DFT results

## BeIn$_{2}$S$_{4}$ (space group #121)
r²SCAN results
absolute value of the nuclear quadrupole coupling constant of indium: 19.7 MHz
frequency of the uppermost In NQR line: 3.28 MHz
V$_{zz}$ at the S nucleus: -10.5 ×10²¹ V/m²
quadrupole asymmetry parameter for sulfur: 0.46
absolute value of the nuclear quadrupole coupling constant of sulfur: 17.6 MHz
frequency of the uppermost S NQR line: 9.08 MHz

## Sc2TiMnSi2 (space group P-4m2)
r²SCAN results
absolute value of the nuclear quadrupole coupling constant of titanium: 1.33 MHz
frequency of the uppermost Ti NQR line: 0.284 MHz
V$_{zz}$ at the Mn nucleus: 2.32 ×10²¹ V/m²
quadrupole asymmetry parameter for manganese: 0.00
absolute value of the nuclear quadrupole coupling constant of manganese: 18.5 MHz
frequency of the uppermost Mn NQR line: 5.55 MHz